Computed values

single Co atom adsorbed at a close-packed step of Pd(100)
functional: r²SCAN+rVV10
remark: this method missed its lab check on metal adatoms; the slab's magnetism may be an artefact
adsorption energy at the step's foot, from the free atom (negative if bound): -4.668 eV

single adatom of Ni at a step of type A (square microfacet) on Rh(111)
functional: r²SCAN+rVV10
remark: this method missed its lab check on metal adatoms; the slab's magnetism may be an artefact
adsorption energy at the step's foot, from the free atom (negative if bound): -4.796 eV

a single Cu adatom at a B step (with a triangular microfacet) of Re(0001)
functional: RPBE
remark: the same calculation in r2SCAN+rVV10 missed its lab check on metal adatoms
adsorption energy at the step's foot, from the free atom (negative if bound): -3.176 eV

single Hf atom adsorbed at a close-packed step of V(110)
functional: PBEsol
remark: the same calculation in r2SCAN+rVV10 missed its lab check on metal adatoms
adsorption energy at the step's foot, from the free atom (negative if bound): -7.302 eV

isolated In atom adsorbed at the B-type ledge of Pt(111) (triangular microfacet geometry)
functional: RPBE
remark: the same calculation in r2SCAN+rVV10 missed its lab check on metal adatoms; the program warned about an electronic state
adsorption energy at the step's foot, from the free atom (negative if bound): -3.596 eV

isolated Co atom adsorbed at the B-type ledge of Ti(0001) (triangular microfacet geometry)
functional: RPBE
remark: the same calculation in r2SCAN+rVV10 missed its lab check on metal adatoms
adsorption energy at the step's foot, from the free atom (negative if bound): -4.745 eV

a single W adatom at a B step (with a triangular microfacet) of Zr(0001)
functional: r²SCAN+rVV10
remark: this method missed its lab check on metal adatoms; the adatom is metastable, as it's lower once it enters or rearranges the surface; the slab's magnetism may be an artefact
adsorption energy at the step's foot, from the free atom (negative if bound): -6.660 eV

a single Sb adatom at a close-packed step of Ag(100)
functional: PBEsol
remark: not checked against measurements
adsorption energy at the step's foot, from the free atom (negative if bound): -3.772 eV

isolated Ti atom adsorbed at the B-type ledge of Co(0001) (triangular microfacet geometry)
functional: r²SCAN+rVV10
remark: this method missed its lab check on metal adatoms
adsorption energy at the step's foot, from the free atom (negative if bound): -5.433 eV

isolated In atom adsorbed at the B-type ledge of Ir(111) (triangular microfacet geometry)
functional: r²SCAN+rVV10
remark: this method missed its lab check on metal adatoms; the program warned about an electronic state
adsorption energy at the step's foot, from the free atom (negative if bound): -4.554 eV

a single Co adatom at a close-packed step of Nb(110)
functional: RPBE
remark: the same calculation in r2SCAN+rVV10 missed its lab check on metal adatoms; functionals disagree on its spin; the slab's magnetism may be an artefact
adsorption energy at the step's foot, from the free atom (negative if bound): -4.356 eV

single adatom of Sb at a step of type A (square microfacet) on Zn(0001)
functional: PBEsol
remark: not checked against measurements
adsorption energy at the step's foot, from the free atom (negative if bound): -3.636 eV

single adatom of Mn at a step of type A (square microfacet) on Ru(0001)
functional: r²SCAN+rVV10
remark: this method missed its lab check on metal adatoms; the slab's magnetism may be an artefact
adsorption energy at the step's foot, from the free atom (negative if bound): -4.442 eV

single In atom adsorbed at a close-packed step of Cu(100)
functional: RPBE
remark: the same calculation in r2SCAN+rVV10 missed its lab check on metal adatoms
adsorption energy at the step's foot, from the free atom (negative if bound): -2.507 eV

single adatom of Ir at a step of type A (square microfacet) on Au(111)
functional: RPBE
remark: the same calculation in r2SCAN+rVV10 missed its lab check on metal adatoms; the adatom is metastable, as it's lower once it enters or rearranges the surface
adsorption energy at the step's foot, from the free atom (negative if bound): -4.025 eV

isolated In atom adsorbed at the B-type ledge of Al(111) (triangular microfacet geometry)
functional: RPBE
remark: the same calculation in r2SCAN+rVV10 missed its lab check on metal adatoms
adsorption energy at the step's foot, from the free atom (negative if bound): -2.192 eV